Computed values

tetragonal beryllium zinc tin arsenide BeZnSn2As4 (I-42m), (100) slab, 5.8 Å thick film
functional: DFT-PBEsol
WF: 4.56 eV

Hf3RuZn2, (110) film, about 9 Å thick
functional: HLE17
WF: 4.59 eV